Simulation summary

| compound | system | method | remark | ⁷¹Ga C_Q [MHz] |
|---|---|---|---|---|
| a-InGaZnO4 model prepared by cooling at 270 K/ps | Ga atom (bonded to 5 O; 3.23 Å from the defect) at interstitial H (charge -1; as H on metal; nearest metals Ga at 1.7 Å, Ga at 1.8 Å, Ga at 2.5 Å, In at 2.8 Å and Ga at 3.2 Å) | HSE06 on r2SCAN geometries | such values missed their lab check; a learned potential made the glass; usually not the lowest form at this charge; includes a lasting rearrangement of the glass; the sign means little, as η is near 1 | -22.9 |